When a sheet of WTe2 (space group Pmn21) (2 layers) is calculated with rVV10, the density of states within about 0.2 eV of the Fermi level is 0.190 states/eV per atom.
We ran vdW-DF2 on the (11-20) surface of Y4InSnC2 (space group P-6m2) (5.4 Å film) and found that its density of states within about 0.2 eV of the Fermi level is 0.521 states/eV per atom.
We ran rev-vdW-DF2 on ordered PdTe0.5SeS0.5(100) (space group P2_1) (18.3 Å slab) and found that its density of states within about 0.2 eV of the Fermi level is 0.381 states/eV per atom.
We ran DFT (PBEsol) on La2NiGa6(111) (space group Fm-3m) (20.4 Å slab) and found that its density of states within about 0.2 eV of the Fermi level is 0.427 states/eV per atom.